## trigonal ZnWF₆ (space group P312)
r2SCAN+rVV10 results
atomic volume: 12 Å3/atom

## hexagonal LaCd₅ (space group P6/mmm)
DFT-PBEsol results
remark: without LO-TO splitting
top zone-centre optical mode: 179 cm⁻¹

## tetragonal SrAl₂Se₄ (space group I422)
DFT-r2SCAN results
remark: doubtful
hole effective mass (harmonic mean over directions): 1.215 m_0

## cubic CaSiO3 perovskite (space group Pm-3m), +1% uniaxial strain along [001]
DFT-r2SCAN results
strain energy: 0.791 meV per atom
uniaxial stress σ (positive in tension): 2.753 GPa

## rhombohedral Hg₇S₂Se₃Te₂ (space group R3m)
PET-MAD-S 1.6+D3(BJ) (machine-learned potential) results
elastic constant C44: 10.22 GPa
νH: 0.380
polycrystalline longitudinal sound velocity: 2.859 km s⁻¹
polycrystalline transverse sound velocity: 1.256 km s⁻¹
Debye characteristic temperature from elastic data: 136.3 K

## tetragonal BaRaPb₂F₈ (space group P4/mmm)
DFT-HSE06 results
E_form: -3.2 eV per atom

## monoclinic ordered Sn₀.₅Si₂.₅N₄ (space group Pm)
DFT-HSE06 results
atomic volume: 11 Å3/atom

## tetragonal AlHf₄N₄ (space group I4/m), at 4 GPa
r2SCAN+SOC results
density of states N(E) averaged over approximately EF ± 0.2 eV: 0.403 states/eV per atom

## cubic Ti₆AlGaC₂ (space group Fm-3m)
DFT (LDA) results
density of states N(E) averaged over approximately EF ± 0.4 eV: 0.630 states/eV per atom
modulus of rigidity (Hill average): 110.1 GPa
polycrystalline Young's modulus (Hill): 273.2 GPa
maximum zone-centre vibrational frequency of the computational cell: 731.8 cm⁻¹
ΔE_mix vs. Pm-3m Ti₃AlC and Pm-3m Ti₃GaC: 0.584 meV per atom
νH: 0.240

## tetragonal Zr₂MgIn (space group I4/mmm)
r2SCAN+SOC results
density of states N(E) averaged over approximately EF ± 0.2 eV: 0.860 states/eV per atom
average Fermi velocity: 3.926 10⁵ m/s

## orthorhombic CsPSSe₂ (space group Immm), +1.6% uniaxial strain along [100]
PBEsol+D3(BJ) results
remark: doubtful: it relaxed to a cell whose proportions differ from the given one's by over 8%
strain energy: 0.881 meV per atom
uniaxial stress σ (positive in tension): 0.737 GPa

## tetragonal NaPtPS₄ (space group I4/mcm)
r2SCAN+D3(BJ)-ATM results
hole effective mass (harmonic mean over directions): 1.356 m_0
maximum zone-centre vibrational frequency of the computational cell: 578.2 cm⁻¹